Simulation summary

Formula  Symmetry  System  Method  Result
trigonal PtSnS4  P-3m1  -  r2SCAN+D3(BJ)  hole effective mass (harmonic mean over directions) 1.168 m_e
trigonal Al2GaSc3N6  P-3m1  on the lattice of Sc3InAl2N6  HSE06 hybrid DFT  calculated energy band gap 2.2 eV